{"compound": "AlH3Cl(ads) → AlH3(ads) + Cl(ads) on Al-terminated Ni2Al3(10-11)", "method": "r2SCAN+rVV10//rev-vdW-DF2", "remark": "this method puts whole depositions too far uphill", "reaction energy relative to isolated adsorbed species, without coadsorbate interactions [eV]": -0.12}
{"compound": "dissociation of adsorbed Si2H6 into 2 SiH3* on Si-terminated tetragonal MoSi2(112) precovered with 16.9 F atoms nm⁻²", "system": "periodic surface cell of 1.24 square nanometres", "method": "optB88-vdW//rev-vdW-DF2", "remark": "the same calculation in rev-vdW-DF2 missed its lab check on clean surfaces' barriers; the layer has a lower arrangement that the search missed; the surface itself rearranges; the layer rearranges into a higher form than its reference, and a lower one may exist; may include a further rebuilding of the surface; only an estimate, as no saddle converged; it binds differently on the clean surface", "difference in gas-referenced transition-state energy between the covered and clean surfaces (covered − clean) [eV]": 3.14}
{"compound": "reactant complex of the gas-phase reaction MoCp2 + Si(OOH)(OSiH3)3 → MoH(OOSi(OSiH3)3)Cp2", "system": "triplet; second reactant: a molecular model of a hydroperoxide; surface modeled: silica", "method": "r2SCAN-D4//ωB97X-D3(BJ)", "remark": "not checked against measurements", "H − H(separated reactants) at 298 K [kJ/mol]": -46.3}
{"compound": "(0001)-oriented WZ GaN between two shorted SrIrO3(001) electrodes terminated by IrO2 planes", "system": "8 cation planes thick, cubic perovskite SrIrO3 strained to fit the film, single domain, at the interface that the polarization points away from", "method": "r2SCAN+rVV10", "remark": "not checked against measurements; an electrode reconstructed; an interface reacted", "areal density of contacts between nitrogen in the film and iridium in the electrode [per nm²]": 7.6, "closest N(film)···Ir(electrode) contact [Å]": 1.98, "⟨d⟩ of N(film)–Ir(electrode) contacts [Å]": 2.07, "areal density of contacts between gallium in the film and iridium in the electrode [per nm²]": 7.6, "closest Ga(film)···Ir(electrode) contact [Å]": 2.91, "⟨d⟩ of Ga(film)–Ir(electrode) contacts [Å]": 3.04}
{"compound": "interstitial Sr in 42% H a-SiC:H", "system": "charge state 0, averaged over the lowest-energy site in each cell", "method": "HSE06 on r2SCAN geometries", "remark": "not checked against measurements; the glass is a bond-switching model", "solution energy relative to a free strontium atom [eV]": -1.56}
{"compound": "In-As bond breaking by HF2⁻(aq) in InAs modeled as an In(OH)2(H2O)-AsH2 cluster", "system": "3 extra explicit H2O, [etchant] = 1 M, incoming ligand coordinates to the metal first", "method": "r2SCAN-D4/SMD//B3LYP-D4", "remark": "this method missed its lab check; the vibrations don't confirm a saddle; includes the metal's uptake of water; the metal may hold too few waters", "ΔG‡ of TS4 (In–As bond scission) measured from the separated reactants at 25 °C [kJ/mol]": 14.2}
{"compound": "hafnium monocarbide", "space_group": "Fm-3m", "system": "under [110] uniaxial tensile stress", "method": "r²SCAN", "remark": "not checked against measurements; in r2SCAN an instability sets in before the peak", "engineering strain corresponding to the ideal tensile strength [%]": 27.5}
{"compound": "ordered Ga0.25Al0.75P", "space_group": "P-43m", "system": "Ba atom occupying a Ga lattice site (BaGa), alloy with ordered site occupancies", "method": "DD-RSH-CAM", "remark": "this method missed its lab check", "most positive stable charge state [e]": 1, "lower end of the stable charge-state range [e]": -1}
{"compound": "F interstitial in amorphous In-Ga-Zn-O (In:Ga:Zn = 2:1:3)", "system": "site where it relaxes to a fluoride ion in the -1 charge state, d(F–Zn) = 2.09 Å, d(F–In) = 2.27, 2.37 Å, EF = EC, μ_F = ½E(F2)", "method": "HSE06 (relaxed in HSE06)", "remark": "a learned potential made the glass; not checked against measurements; one site in one model", "defect formation energy, q = -1 [eV]": -3.23}
{"compound": "Zr-doped anatase TiO2 (I41/amd) with 6.25% of the Ti sites substituted (1.8×10²¹ cm⁻³)", "system": "non-SOC calculation, ordered array of neutral impurities, host at its undoped r2SCAN lattice constants", "method": "TASK on r2SCAN geometries", "remark": "not checked against measurements", "host-band free-carrier density normalised to the dopant density": 0.00}
{"compound": "β-Si3N4(0001) surface terminated with 6.0 NH2 and 6.0 NH per nm²", "system": "band of the N-H stretch of weakly hydrogen-bonded NH bonded to Ru and Si (one mode per cell) at the reacting site after the step N-H* + RuCp2 → N-Ru(C5H5)* + CpH, slab model with a cell area of 1.5 nm²", "method": "r2SCAN+rVV10", "remark": "such values missed their lab check in r2SCAN+rVV10; the product may have lower forms", "ω_harm [cm⁻¹]": 3532, "harmonic frequency with H replaced by D [cm⁻¹]": 2585}
{"compound": "θ-aluminium oxide", "system": "vacancy–H complex (V_Al–H_i), charge -1, spin 1/2, on the Al site with 4 O at a mean 1.77 Å, about Cs symmetry, nucleus: Al with 4 O at 1.75 to 1.80 Å, 4.32 Å from the atom with the most spin, mean of 2 alike", "method": "PBEsol on HSE06 geometries", "e²qQ/h of ²⁷Al [MHz]": 5.47, "∫(ρ↑ − ρ↓) dV over the atom's Voronoi cell [electrons]": 0.001}
{"compound": "Ge_3≡Ge• plus F near the Ge(001) interface with nitrided GeO2", "system": "0.9 Å on the germanium side of interface no. 2", "method": "HSE", "remark": "one site in one model; one charge is only metastable; a lower structure may be missing; the defect moves or rebonds away from this site; this method missed its lab check", "Et − Ev (0/-1), Ge [eV]": 2.84}
{"compound": "bond-breaking step Ir(CH2CHCH2)(CO)3* → Ir(CH2CCH2)(CO)3* + hydrogen adatom on iridium (211) with a preadsorbed NH density of 7.7 nm⁻²", "system": "periodic surface cell of 1.82 square nanometres", "method": "rev-vdW-DF2", "remark": "this method missed its lab check on clean surfaces' barriers; the barrier may be far too high, as the path may not begin at the reactant's lowest pose", "ETS − E(gas-phase reactant) [eV]": -2.49, "difference in gas-referenced transition-state energy between the covered and clean surfaces (covered − clean) [eV]": 1.45}
{"compound": "elementary step SiH3CH3* → CH3* + SiH3* over the Si termination of NiSi2(111) covered by an additional 15.6 Si atoms per nm²", "system": "periodic surface cell of 1.15 square nanometres", "method": "RPBE//rev-vdW-DF2", "remark": "the reactant is unbound in this method, so this means little", "Ea from the adsorbed reactant [eV]": 2.06}
{"compound": "aqueous conversion of [Y(C5H7O2)(OH)(H2O)5]⁺ (square antiprismatic, singlet, ligand bound by 2 carbonyl O) to [Y(C5H7O2)(OH)(H2O)3]⁺ (octahedral, singlet, ligand bound by 2 carbonyl O)", "system": "balanced by liquid water; ligand, in any protonation state: acetylacetonate", "method": "PBE0-D3(BJ)/SMD//B3LYP-D4 with no outer waters", "remark": "not checked against measurements", "Gibbs energy change under standard-state conditions at 25 °C [kJ/mol]": -1.7}